Relaxed structures from a DFT study of these cases:
- a layer of atomic H on the stepped Rh(211) surface; 15.5 H atoms/nm²
- subsurface interstitial H under the stepped Rh(211) surface
- inward diffusion of H at the stepped Rh(211) surface
- outward diffusion of H at the stepped Rh(211) surface
- the transition state for diffusion of H into the stepped Rh(211) surface

They can include metastable forms, forms that only their symmetry keeps from distorting, and reference structures, such as a clean host or a free molecule. Many lattices were held, and may come from another functional. Learned potentials proposed many of the starting structures, and made any amorphous part.

A slab (11 H and 56 Rh atoms), relaxed in rev-vdW-DF2 with the first 16 atoms held:
67
Lattice="8.5123 0 0 -1.7025 8.3403 0 0 0 23.6" pbc="T T F"
Rh 4.256 1.738 5.5
Rh 5.959 3.823 5.5
Rh -0.851 5.908 5.5
Rh 0.851 7.993 5.5
Rh 6.81 1.39 6.277
Rh 0 3.475 6.277
Rh 1.702 5.56 6.277
Rh 3.405 7.645 6.277
Rh 0.851 1.042 7.054
Rh 2.554 3.128 7.054
Rh 4.256 5.213 7.054
Rh 5.959 7.298 7.054
Rh 3.405 0.695 7.831
Rh 5.107 2.78 7.831
Rh 6.81 4.865 7.831
Rh 0 6.95 7.831
Rh 5.976 0.334 8.578
Rh 7.678 2.418 8.579
Rh 0.868 4.503 8.578
Rh 2.571 6.588 8.578
Rh 1.714 2.076 9.374
Rh 3.415 4.161 9.367
Rh 5.119 6.247 9.367
Rh -1.691 8.33 9.374
Rh 4.263 1.731 10.139
Rh 5.967 3.816 10.137
Rh -0.844 5.902 10.139
Rh 0.859 7.987 10.14
Rh 6.814 1.386 10.891
Rh 0.005 3.472 10.891
Rh 1.707 5.557 10.891
Rh 3.409 7.642 10.891
Rh 0.854 1.04 11.691
Rh 2.559 3.124 11.687
Rh 4.266 5.205 11.677
Rh 5.963 7.293 11.687
Rh 3.406 0.691 12.475
Rh 5.109 2.774 12.467
Rh 6.816 4.865 12.467
Rh 0.004 6.95 12.475
Rh 5.975 0.335 13.216
Rh 7.674 2.422 13.221
Rh 0.867 4.504 13.216
Rh 2.578 6.583 13.21
Rh 3.423 4.191 14.036
Rh 5.091 6.234 14.036
Rh 8.497 0.007 14.057
Rh 1.693 2.099 14.057
Rh 4.258 1.75 14.819
Rh 5.933 3.843 14.784
Rh -0.864 5.904 14.819
Rh 0.86 7.985 14.822
H 1.187 0.768 15.227
H 2.899 2.885 15.225
H 6.266 7.008 15.225
Rh 6.817 1.389 15.52
Rh 0.002 3.469 15.52
Rh 1.732 5.537 15.509
Rh 3.434 7.621 15.508
H 3.722 0.441 15.988
H 5.404 2.544 15.988
H 7.101 4.622 15.988
H 0.313 6.69 15.988
H 3.101 6.156 16.431
H 6.396 0.003 16.515
H 8.081 2.089 16.526
H 1.275 4.158 16.514

A slab (11 H and 56 Rh atoms), relaxed in rev-vdW-DF2 with the first 16 atoms held:
67
Lattice="8.5123 0 0 -1.7025 8.3403 0 0 0 23.6" pbc="T T F"
Rh 4.256 1.738 5.5
Rh 5.959 3.823 5.5
Rh -0.851 5.908 5.5
Rh 0.851 7.993 5.5
Rh 6.81 1.39 6.277
Rh 0 3.475 6.277
Rh 1.702 5.56 6.277
Rh 3.405 7.645 6.277
Rh 0.851 1.042 7.054
Rh 2.554 3.128 7.054
Rh 4.256 5.213 7.054
Rh 5.959 7.298 7.054
Rh 3.405 0.695 7.831
Rh 5.107 2.78 7.831
Rh 6.81 4.865 7.831
Rh 0 6.95 7.831
Rh 5.975 0.333 8.578
Rh 7.678 2.419 8.578
Rh 0.867 4.505 8.58
Rh 2.569 6.589 8.58
Rh 1.713 2.077 9.368
Rh 3.415 4.162 9.368
Rh 5.118 6.246 9.368
Rh -1.691 8.331 9.368
Rh 4.263 1.732 10.138
Rh 5.965 3.817 10.138
Rh -0.846 5.9 10.145
Rh 0.859 7.989 10.145
Rh 6.815 1.386 10.889
Rh 0.006 3.472 10.891
Rh 1.706 5.558 10.893
Rh 3.409 7.64 10.891
Rh 0.858 1.038 11.683
Rh 2.56 3.123 11.684
Rh 4.262 5.207 11.684
Rh 5.964 7.292 11.683
Rh 3.405 0.69 12.469
Rh 5.111 2.777 12.462
Rh 6.815 4.866 12.469
Rh -0.004 6.953 12.484
Rh 5.973 0.331 13.208
Rh 7.68 2.422 13.208
Rh 0.868 4.506 13.217
Rh 2.569 6.588 13.217
Rh 8.496 0.014 14.056
Rh 1.696 2.095 14.055
Rh 3.402 4.173 14.057
Rh 5.096 6.26 14.055
Rh 4.286 1.745 14.794
Rh 5.957 3.792 14.794
Rh -0.858 5.906 14.827
Rh 0.852 8 14.827
H 1.179 0.783 15.232
H 2.895 2.865 15.225
H 4.582 4.93 15.226
H 6.279 7.028 15.232
Rh 6.787 1.409 15.506
Rh -0.004 3.461 15.518
Rh 1.713 5.552 15.52
Rh 3.419 7.652 15.518
H 3.74 0.457 16
H 7.11 4.585 16
H 0.31 6.697 16.002
H 6.349 0.048 16.542
H 8.033 2.11 16.542
H 1.263 4.171 16.519
H 2.976 6.269 16.519

A slab (11 H and 56 Rh atoms), relaxed in rev-vdW-DF2 with the first 16 atoms held:
67
Lattice="8.5123 0 0 -1.7025 8.3403 0 0 0 23.6" pbc="T T F"
Rh 4.256 1.738 5.5
Rh 5.959 3.823 5.5
Rh -0.851 5.908 5.5
Rh 0.851 7.993 5.5
Rh 6.81 1.39 6.277
Rh 0 3.475 6.277
Rh 1.702 5.56 6.277
Rh 3.405 7.645 6.277
Rh 0.851 1.042 7.054
Rh 2.554 3.128 7.054
Rh 4.256 5.213 7.054
Rh 5.959 7.298 7.054
Rh 3.405 0.695 7.831
Rh 5.107 2.78 7.831
Rh 6.81 4.865 7.831
Rh 0 6.95 7.831
Rh 5.974 0.333 8.579
Rh 7.678 2.419 8.579
Rh 0.87 4.504 8.578
Rh 2.572 6.587 8.579
Rh 1.714 2.075 9.367
Rh 3.415 4.159 9.375
Rh 5.12 6.245 9.371
Rh -1.692 8.327 9.369
Rh 4.263 1.732 10.141
Rh 5.967 3.818 10.139
Rh -0.842 5.901 10.139
Rh 0.861 7.985 10.136
Rh 6.814 1.389 10.885
Rh 0.007 3.472 10.89
Rh 1.707 5.556 10.893
Rh 3.41 7.64 10.892
Rh 0.852 1.037 11.677
Rh 2.552 3.123 11.688
Rh 4.26 5.211 11.688
Rh 5.962 7.294 11.687
Rh 3.409 0.692 12.468
Rh 5.107 2.781 12.471
Rh 6.816 4.866 12.469
Rh 0.007 6.946 12.467
Rh 5.981 0.336 13.21
Rh 7.684 2.42 13.215
Rh 0.872 4.512 13.229
Rh 2.575 6.59 13.229
Rh 0.016 0.016 14.038
Rh 1.679 2.068 14.034
Rh 5.091 6.246 14.043
Rh 3.437 4.175 14.058
Rh 4.259 1.739 14.808
Rh 5.959 3.833 14.788
Rh -0.857 5.92 14.813
Rh 0.829 8.016 14.778
H 2.849 2.758 15.209
H 6.287 7.037 15.224
Rh 6.844 1.382 15.509
Rh 0.019 3.459 15.51
Rh 3.43 7.659 15.515
Rh 1.735 5.571 15.579
H 3.198 4.717 15.73
H 3.712 0.46 15.971
H 5.41 2.536 15.974
H 7.109 4.63 15.974
H 0.309 6.683 15.994
H -0.311 2.003 16.447
H 6.388 0.014 16.526
H 1.19 4.235 16.576
H 2.821 6.436 16.638

A slab (11 H and 56 Rh atoms), relaxed in rev-vdW-DF2 with the first 16 atoms held:
67
Lattice="8.5123 0 0 -1.7025 8.3403 0 0 0 23.6" pbc="T T F"
Rh 4.256 1.738 5.5
Rh 5.959 3.823 5.5
Rh -0.851 5.908 5.5
Rh 0.851 7.993 5.5
Rh 6.81 1.39 6.277
Rh 0 3.475 6.277
Rh 1.702 5.56 6.277
Rh 3.405 7.645 6.277
Rh 0.851 1.042 7.054
Rh 2.554 3.128 7.054
Rh 4.256 5.213 7.054
Rh 5.959 7.298 7.054
Rh 3.405 0.695 7.831
Rh 5.107 2.78 7.831
Rh 6.81 4.865 7.831
Rh 0 6.95 7.831
Rh 5.976 0.334 8.577
Rh 7.68 2.417 8.579
Rh 0.868 4.503 8.577
Rh 2.571 6.588 8.579
Rh 1.715 2.075 9.371
Rh 3.414 4.159 9.371
Rh 5.12 6.248 9.371
Rh -1.69 8.33 9.371
Rh 4.263 1.731 10.138
Rh 5.968 3.815 10.132
Rh -0.844 5.903 10.138
Rh 0.859 7.986 10.139
Rh 6.816 1.387 10.891
Rh 0.005 3.47 10.891
Rh 1.705 5.557 10.89
Rh 3.409 7.644 10.89
Rh 0.859 1.036 11.688
Rh 2.552 3.119 11.688
Rh 4.246 5.221 11.667
Rh 5.967 7.301 11.688
Rh 3.411 0.693 12.474
Rh 5.113 2.748 12.465
Rh 6.842 4.866 12.465
Rh 0.004 6.945 12.474
Rh 5.978 0.331 13.221
Rh 7.694 2.406 13.222
Rh 0.871 4.502 13.221
Rh 2.566 6.593 13.224
H 5.091 4.533 13.377
Rh 0.022 0.016 14.049
Rh 1.691 2.06 14.049
Rh 3.378 4.172 14.075
Rh 5.1 6.281 14.075
Rh 4.249 1.731 14.837
Rh -0.847 5.917 14.837
Rh 0.835 8.006 14.794
Rh 5.98 3.805 14.851
H 2.882 2.843 15.251
H 6.303 7.033 15.252
Rh 6.845 1.36 15.521
Rh 0.036 3.447 15.521
Rh 1.723 5.552 15.524
Rh 3.417 7.627 15.524
H 3.69 0.456 15.994
H 5.408 2.514 16.009
H 7.131 4.624 16.009
H 0.291 6.719 15.994
H -0.304 1.986 16.448
H 1.295 4.169 16.523
H 3.073 6.178 16.467
H 4.686 8.322 16.523

A slab (11 H and 56 Rh atoms), relaxed in rev-vdW-DF2 with the first 16 atoms held:
67
Lattice="8.5123 0 0 -1.7025 8.3403 0 0 0 23.6" pbc="T T F"
Rh 4.256 1.738 5.5
Rh 5.959 3.823 5.5
Rh -0.851 5.908 5.5
Rh 0.851 7.993 5.5
Rh 6.81 1.39 6.277
Rh 0 3.475 6.277
Rh 1.702 5.56 6.277
Rh 3.405 7.645 6.277
Rh 0.851 1.042 7.054
Rh 2.554 3.128 7.054
Rh 4.256 5.213 7.054
Rh 5.959 7.298 7.054
Rh 3.405 0.695 7.831
Rh 5.107 2.78 7.831
Rh 6.81 4.865 7.831
Rh 0 6.95 7.831
Rh 5.977 0.332 8.578
Rh 7.679 2.417 8.578
Rh 0.868 4.504 8.578
Rh 2.573 6.588 8.578
Rh 1.715 2.077 9.371
Rh 3.416 4.16 9.371
Rh 5.119 6.247 9.375
Rh -1.692 8.331 9.375
Rh 4.266 1.73 10.138
Rh 5.963 3.812 10.13
Rh -0.845 5.902 10.138
Rh 0.862 7.991 10.13
Rh 6.813 1.388 10.893
Rh 0.007 3.471 10.885
Rh 1.707 5.555 10.886
Rh 3.408 7.643 10.894
Rh 0.851 1.044 11.691
Rh 2.57 3.115 11.687
Rh 4.255 5.213 11.691
Rh 5.96 7.297 11.696
Rh 6.775 4.838 12.446
Rh 0.02 6.99 12.446
Rh 3.413 0.694 12.477
Rh 5.11 2.773 12.477
Rh 5.972 0.337 13.222
Rh 7.682 2.417 13.225
Rh 0.916 4.465 13.208
Rh 2.573 6.586 13.225
H -0.471 5.597 13.507
Rh 0.008 0.023 14.055
Rh 1.685 2.064 14.056
Rh 3.423 4.192 14.056
Rh 5.087 6.243 14.055
Rh 4.241 1.75 14.821
Rh 5.942 3.837 14.807
Rh 0.835 8.007 14.807
Rh -0.936 5.977 15.087
H 2.878 2.863 15.235
H 6.192 7.107 15.279
Rh 6.826 1.378 15.515
Rh 0.007 3.462 15.522
Rh 1.717 5.556 15.522
Rh 3.42 7.632 15.515
H 3.708 0.458 15.985
H 5.401 2.531 15.985
H 7.069 4.564 16.08
H 0.348 6.756 16.08
H -0.297 1.994 16.423
H 3.094 6.149 16.424
H 6.36 0.02 16.534
H 1.267 4.178 16.522

A slab (11 H and 56 Rh atoms), relaxed in rev-vdW-DF2 with the first 16 atoms held:
67
Lattice="8.5123 0 0 -1.7025 8.3403 0 0 0 23.6" pbc="T T F"
Rh 4.256 1.738 5.5
Rh 5.959 3.823 5.5
Rh -0.851 5.908 5.5
Rh 0.851 7.993 5.5
Rh 6.81 1.39 6.277
Rh 0 3.475 6.277
Rh 1.702 5.56 6.277
Rh 3.405 7.645 6.277
Rh 0.851 1.042 7.054
Rh 2.554 3.128 7.054
Rh 4.256 5.213 7.054
Rh 5.959 7.298 7.054
Rh 3.405 0.695 7.831
Rh 5.107 2.78 7.831
Rh 6.81 4.865 7.831
Rh 0 6.95 7.831
Rh 5.978 0.334 8.577
Rh 7.679 2.419 8.58
Rh 0.868 4.504 8.579
Rh 2.572 6.586 8.578
Rh 1.714 2.078 9.374
Rh 3.416 4.161 9.372
Rh 5.122 6.246 9.37
Rh -1.692 8.331 9.373
Rh 4.267 1.737 10.13
Rh 5.965 3.816 10.141
Rh -0.845 5.903 10.142
Rh 0.854 7.981 10.128
Rh 6.812 1.386 10.893
Rh 0.002 3.473 10.892
Rh 1.706 5.559 10.892
Rh 3.417 7.636 10.885
Rh 0.851 1.04 11.688
Rh 2.556 3.131 11.692
Rh 4.261 5.208 11.688
Rh 5.963 7.296 11.693
Rh 3.433 0.671 12.397
Rh 5.108 2.777 12.476
Rh 6.814 4.863 12.476
Rh 0 6.947 12.476
Rh 5.979 0.332 13.226
Rh 7.67 2.419 13.219
Rh 0.859 4.517 13.217
Rh 2.58 6.581 13.225
Rh 0.015 0.016 14.049
H 2.98 1.036 14.043
Rh 3.425 4.193 14.049
Rh 5.096 6.237 14.045
Rh 1.626 2.136 14.069
Rh 5.942 3.841 14.796
Rh -0.87 5.912 14.829
Rh 4.295 1.781 14.932
Rh 0.826 7.927 14.892
H 2.893 2.898 15.247
H 6.286 7.036 15.231
Rh 6.854 1.369 15.524
Rh -0.005 3.471 15.533
Rh 1.738 5.518 15.525
Rh 3.441 7.611 15.524
H 3.734 0.419 16.034
H 7.064 4.654 15.993
H 0.282 6.65 16.048
H 5.448 2.564 16.052
H 3.119 6.135 16.433
H -0.307 2.01 16.463
H 1.269 4.147 16.532
H 4.717 8.317 16.511

A slab (11 H and 56 Rh atoms), relaxed in rev-vdW-DF2 with the first 16 atoms held:
67
Lattice="8.5123 0 0 -1.7025 8.3403 0 0 0 23.6" pbc="T T F"
Rh 4.256 1.738 5.5
Rh 5.959 3.823 5.5
Rh -0.851 5.908 5.5
Rh 0.851 7.993 5.5
Rh 6.81 1.39 6.277
Rh 0 3.475 6.277
Rh 1.702 5.56 6.277
Rh 3.405 7.645 6.277
Rh 0.851 1.042 7.054
Rh 2.554 3.128 7.054
Rh 4.256 5.213 7.054
Rh 5.959 7.298 7.054
Rh 3.405 0.695 7.831
Rh 5.107 2.78 7.831
Rh 6.81 4.865 7.831
Rh 0 6.95 7.831
Rh 5.975 0.334 8.578
Rh 7.679 2.418 8.577
Rh 0.87 4.503 8.578
Rh 2.571 6.588 8.577
Rh 1.716 2.076 9.373
Rh 3.416 4.159 9.373
Rh 5.117 6.245 9.37
Rh -1.691 8.333 9.37
Rh 4.263 1.732 10.14
Rh 5.966 3.815 10.135
Rh -0.841 5.9 10.13
Rh 0.86 7.987 10.135
Rh 6.813 1.39 10.891
Rh 0.008 3.471 10.891
Rh 1.708 5.553 10.891
Rh 3.406 7.642 10.891
Rh 0.86 1.044 11.687
Rh 2.559 3.123 11.695
Rh 4.256 5.204 11.687
Rh 5.944 7.31 11.666
Rh 3.41 0.694 12.474
Rh 5.11 2.775 12.474
Rh 6.817 4.825 12.461
Rh 0.04 6.952 12.461
Rh 5.966 0.342 13.223
Rh 7.686 2.41 13.224
Rh 0.876 4.498 13.224
Rh 2.581 6.584 13.224
H 6.829 6.582 13.233
Rh 0.016 0.035 14.092
Rh 1.691 2.066 14.051
Rh 3.422 4.186 14.051
Rh 5.076 6.233 14.092
Rh 4.244 1.747 14.825
Rh 5.941 3.825 14.803
Rh 0.845 8.01 14.803
Rh -0.857 5.913 14.88
H 2.876 2.864 15.232
H 6.283 7.034 15.3
Rh 6.828 1.38 15.522
Rh 0.022 3.451 15.518
Rh 1.731 5.544 15.518
Rh 3.419 7.631 15.522
H 3.698 0.463 15.992
H 5.394 2.54 15.992
H 7.108 4.609 16.006
H 0.311 6.709 16.006
H 6.374 0.008 16.529
H -0.329 1.999 16.459
H 1.285 4.163 16.516
H 3.083 6.178 16.459

A slab (11 H and 56 Rh atoms), relaxed in rev-vdW-DF2 with the first 16 atoms held:
67
Lattice="8.5123 0 0 -1.7025 8.3403 0 0 0 23.6" pbc="T T F"
Rh 4.256 1.738 5.5
Rh 5.959 3.823 5.5
Rh -0.851 5.908 5.5
Rh 0.851 7.993 5.5
Rh 6.81 1.39 6.277
Rh 0 3.475 6.277
Rh 1.702 5.56 6.277
Rh 3.405 7.645 6.277
Rh 0.851 1.042 7.054
Rh 2.554 3.128 7.054
Rh 4.256 5.213 7.054
Rh 5.959 7.298 7.054
Rh 3.405 0.695 7.831
Rh 5.107 2.78 7.831
Rh 6.81 4.865 7.831
Rh 0 6.95 7.831
Rh 5.974 0.333 8.581
Rh 7.678 2.419 8.581
Rh 0.868 4.505 8.582
Rh 2.582 6.579 8.579
Rh 1.712 2.083 9.372
Rh 3.417 4.158 9.378
Rh 5.122 6.246 9.378
Rh -1.699 8.331 9.372
Rh 4.266 1.737 10.145
Rh 5.966 3.817 10.142
Rh -0.848 5.898 10.145
Rh 0.883 7.967 10.068
Rh 6.801 1.387 10.895
Rh 0.001 3.484 10.895
Rh 1.713 5.551 10.902
Rh 3.417 7.637 10.902
Rh 0.79 1.093 11.695
Rh 2.562 3.125 11.702
Rh 4.264 5.207 11.696
Rh 5.963 7.29 11.702
H 0.444 8.325 11.73
Rh 3.492 0.732 12.539
Rh 5.122 2.786 12.489
Rh 6.807 4.85 12.489
Rh -0.018 6.857 12.539
Rh 5.997 0.327 13.239
Rh 7.678 2.419 13.247
Rh 0.879 4.484 13.239
Rh 2.587 6.575 13.236
Rh 0.023 0.016 14.073
Rh 1.691 2.06 14.073
Rh 3.426 4.184 14.062
Rh 5.098 6.232 14.062
Rh 5.947 3.832 14.817
Rh 0.843 8 14.824
Rh 4.257 1.749 14.862
Rh -0.862 5.905 14.862
H 2.883 2.86 15.247
H 6.287 7.028 15.247
Rh 6.839 1.369 15.537
Rh 0.027 3.451 15.537
Rh 1.734 5.538 15.529
Rh 3.433 7.62 15.529
H 3.707 0.444 16.007
H 5.424 2.541 16.019
H 7.108 4.603 16.019
H 0.306 6.705 16.007
H -0.309 1.99 16.467
H 1.287 4.164 16.537
H 3.089 6.166 16.463
H 4.69 8.332 16.537

A slab (11 H and 56 Rh atoms), relaxed in rev-vdW-DF2 with the first 16 atoms held:
67
Lattice="8.5123 0 0 -1.7025 8.3403 0 0 0 23.6" pbc="T T F"
Rh 4.256 1.738 5.5
Rh 5.959 3.823 5.5
Rh -0.851 5.908 5.5
Rh 0.851 7.993 5.5
Rh 6.81 1.39 6.277
Rh 0 3.475 6.277
Rh 1.702 5.56 6.277
Rh 3.405 7.645 6.277
Rh 0.851 1.042 7.054
Rh 2.554 3.128 7.054
Rh 4.256 5.213 7.054
Rh 5.959 7.298 7.054
Rh 3.405 0.695 7.831
Rh 5.107 2.78 7.831
Rh 6.81 4.865 7.831
Rh 0 6.95 7.831
Rh 5.978 0.33 8.578
Rh 7.68 2.417 8.584
Rh 0.869 4.503 8.583
Rh 2.575 6.587 8.579
Rh 1.711 2.08 9.379
Rh 3.411 4.172 9.378
Rh 5.131 6.238 9.371
Rh 6.809 8.332 9.378
Rh 4.288 1.804 10.113
Rh 5.979 3.821 10.146
Rh -0.847 5.889 10.148
Rh 0.794 7.948 10.112
Rh 6.821 1.387 10.906
Rh 0.008 3.469 10.904
Rh 1.707 5.55 10.905
Rh 3.483 7.582 10.904
H 3.836 0.344 10.968
Rh 0.855 1.042 11.705
Rh 2.553 3.127 11.711
Rh 4.271 5.191 11.706
Rh 5.981 7.29 11.712
Rh 5.118 2.774 12.492
Rh 6.819 4.859 12.491
Rh 0.006 6.939 12.494
Rh 3.383 0.716 12.601
Rh 5.983 0.333 13.242
Rh 7.684 2.413 13.239
Rh 0.868 4.504 13.238
Rh 2.579 6.576 13.241
Rh 0.017 0.016 14.068
Rh 1.677 2.078 14.085
Rh 3.423 4.186 14.067
Rh 5.095 6.235 14.066
Rh 5.944 3.834 14.81
Rh -0.859 5.914 14.841
Rh 0.83 7.995 14.841
Rh 4.252 1.753 14.871
H 6.286 7.033 15.245
H 2.88 2.867 15.259
Rh 6.837 1.374 15.534
Rh 0.015 3.458 15.538
Rh 1.729 5.541 15.533
Rh 3.427 7.622 15.531
H 3.695 0.454 16.015
H 5.427 2.545 16.023
H 7.091 4.631 15.997
H 0.296 6.683 16.024
H -0.319 2.003 16.472
H 1.277 4.165 16.539
H 3.086 6.168 16.467
H 4.688 8.333 16.532

A slab (11 H and 56 Rh atoms), relaxed in rev-vdW-DF2 with the first 16 atoms held:
67
Lattice="8.5123 0 0 -1.7025 8.3403 0 0 0 23.6" pbc="T T F"
Rh 4.256 1.738 5.5
Rh 5.959 3.823 5.5
Rh -0.851 5.908 5.5
Rh 0.851 7.993 5.5
Rh 6.81 1.39 6.277
Rh 0 3.475 6.277
Rh 1.702 5.56 6.277
Rh 3.405 7.645 6.277
Rh 0.851 1.042 7.054
Rh 2.554 3.128 7.054
Rh 4.256 5.213 7.054
Rh 5.959 7.298 7.054
Rh 3.405 0.695 7.831
Rh 5.107 2.78 7.831
Rh 6.81 4.865 7.831
Rh 0 6.95 7.831
Rh 5.973 0.332 8.577
Rh 7.683 2.415 8.571
Rh 0.869 4.506 8.577
Rh 2.572 6.588 8.58
Rh 1.716 2.074 9.374
Rh 3.413 4.16 9.376
Rh 5.119 6.25 9.376
Rh -1.689 8.33 9.374
Rh 4.256 1.725 10.138
Rh 5.951 3.829 10.113
Rh -0.839 5.911 10.138
Rh 0.862 7.984 10.141
Rh 6.815 1.354 10.884
Rh 0.037 3.477 10.884
Rh 1.709 5.559 10.896
Rh 3.408 7.639 10.896
Rh 0.869 1.028 11.695
Rh 2.558 3.123 11.7
H 6.805 3.13 11.714
Rh 4.255 5.214 11.694
Rh 5.964 7.294 11.7
Rh 3.412 0.688 12.48
Rh 5.079 2.767 12.498
Rh 6.818 4.895 12.498
Rh 0.009 6.944 12.48
Rh 5.974 0.323 13.234
Rh 0.879 4.507 13.235
Rh 2.578 6.583 13.232
Rh 7.702 2.399 13.262
Rh 0.02 0.012 14.059
Rh 1.695 2.063 14.059
Rh 3.423 4.188 14.062
Rh 5.094 6.234 14.062
Rh 4.251 1.74 14.835
Rh 5.943 3.835 14.821
Rh -0.854 5.912 14.835
Rh 0.84 8.002 14.801
H 2.884 2.859 15.239
H 6.288 7.028 15.239
Rh 6.838 1.367 15.53
Rh 0.029 3.453 15.53
Rh 1.729 5.544 15.528
Rh 3.426 7.622 15.528
H 3.703 0.446 15.995
H 5.412 2.536 15.998
H 7.111 4.616 15.998
H 0.304 6.709 15.995
H -0.328 2.005 16.472
H 1.281 4.173 16.539
H 3.085 6.169 16.466
H 4.68 8.335 16.539

A slab (11 H and 56 Rh atoms), relaxed in rev-vdW-DF2 with the first 16 atoms held:
67
Lattice="8.5123 0 0 -1.7025 8.3403 0 0 0 23.6" pbc="T T F"
Rh 4.256 1.738 5.5
Rh 5.959 3.823 5.5
Rh -0.851 5.908 5.5
Rh 0.851 7.993 5.5
Rh 6.81 1.39 6.277
Rh 0 3.475 6.277
Rh 1.702 5.56 6.277
Rh 3.405 7.645 6.277
Rh 0.851 1.042 7.054
Rh 2.554 3.128 7.054
Rh 4.256 5.213 7.054
Rh 5.959 7.298 7.054
Rh 3.405 0.695 7.831
Rh 5.107 2.78 7.831
Rh 6.81 4.865 7.831
Rh 0 6.95 7.831
Rh 5.975 0.333 8.577
Rh 7.679 2.418 8.579
Rh 0.869 4.504 8.577
Rh 2.572 6.588 8.58
Rh 1.715 2.078 9.371
Rh 3.417 4.16 9.371
Rh 5.12 6.245 9.371
Rh -1.693 8.329 9.371
Rh 4.264 1.732 10.138
Rh 5.967 3.816 10.138
Rh -0.845 5.901 10.138
Rh 0.86 7.985 10.133
Rh 6.811 1.387 10.89
Rh 0.003 3.474 10.891
Rh 1.709 5.557 10.892
Rh 3.409 7.64 10.892
Rh 0.841 1.051 11.666
Rh 2.563 3.131 11.686
Rh 4.265 5.205 11.688
Rh 5.957 7.288 11.686
Rh 3.436 0.696 12.465
Rh 5.111 2.774 12.473
Rh 6.816 4.862 12.473
Rh 0.005 6.919 12.465
Rh 5.978 0.332 13.221
Rh 7.673 2.423 13.225
Rh 0.871 4.501 13.221
Rh 2.587 6.575 13.221
H 1.673 0.371 13.403
Rh 3.427 4.186 14.049
Rh 5.097 6.23 14.049
Rh 8.484 0.001 14.071
Rh 1.696 2.113 14.071
Rh 4.261 1.747 14.837
Rh 5.943 3.835 14.794
Rh -0.859 5.901 14.837
Rh 0.878 7.971 14.846
H 2.902 2.863 15.253
H 6.287 7.009 15.253
Rh 6.83 1.381 15.523
Rh 0.012 3.457 15.523
Rh 1.737 5.531 15.521
Rh 3.441 7.617 15.521
H 3.732 0.455 16.009
H 5.398 2.547 15.994
H 7.097 4.628 15.994
H 0.3 6.677 16.009
H 3.105 6.152 16.444
H -0.33 2.007 16.465
H 1.285 4.149 16.521
H 4.705 8.336 16.52

A slab (11 H and 56 Rh atoms), relaxed in rev-vdW-DF2 with the first 16 atoms held:
67
Lattice="8.5123 0 0 -1.7025 8.3403 0 0 0 23.6" pbc="T T F"
Rh 4.256 1.738 5.5
Rh 5.959 3.823 5.5
Rh -0.851 5.908 5.5
Rh 0.851 7.993 5.5
Rh 6.81 1.39 6.277
Rh 0 3.475 6.277
Rh 1.702 5.56 6.277
Rh 3.405 7.645 6.277
Rh 0.851 1.042 7.054
Rh 2.554 3.128 7.054
Rh 4.256 5.213 7.054
Rh 5.959 7.298 7.054
Rh 3.405 0.695 7.831
Rh 5.107 2.78 7.831
Rh 6.81 4.865 7.831
Rh 0 6.95 7.831
Rh 5.98 0.33 8.571
Rh 7.68 2.42 8.578
Rh 0.868 4.504 8.579
Rh 2.57 6.587 8.578
Rh 1.712 2.077 9.375
Rh 3.415 4.163 9.375
Rh 5.123 6.247 9.374
Rh -1.691 8.327 9.374
Rh 4.249 1.744 10.114
Rh 5.971 3.824 10.137
Rh -0.841 5.9 10.143
Rh 0.852 7.98 10.137
Rh 6.846 1.391 10.884
Rh 0.006 3.474 10.896
Rh 1.705 5.554 10.896
Rh 3.411 7.609 10.883
Rh 0.857 1.037 11.693
H 5.098 1.05 11.744
Rh 2.552 3.129 11.7
Rh 4.263 5.208 11.693
Rh 5.974 7.286 11.7
Rh 3.375 0.682 12.496
Rh 5.114 2.812 12.496
Rh 6.821 4.861 12.481
Rh 0.006 6.941 12.481
Rh 7.694 2.418 13.235
Rh 0.87 4.502 13.23
Rh 2.575 6.573 13.235
Rh 5.997 0.316 13.264
Rh 0.022 0.015 14.058
Rh 1.691 2.068 14.061
Rh 3.42 4.185 14.061
Rh 5.097 6.23 14.058
Rh 5.951 3.832 14.805
Rh -0.857 5.912 14.833
Rh 0.84 7.999 14.805
Rh 4.246 1.746 14.851
H 2.882 2.86 15.249
H 6.289 7.028 15.236
Rh 6.842 1.374 15.531
Rh 0.023 3.454 15.529
Rh 1.728 5.543 15.529
Rh 3.427 7.617 15.531
H 3.707 0.451 15.998
H 5.407 2.533 15.998
H 7.114 4.625 15.995
H 0.296 6.7 15.995
H -0.32 2.007 16.474
H 1.28 4.168 16.535
H 3.077 6.167 16.473
H 4.687 8.336 16.53
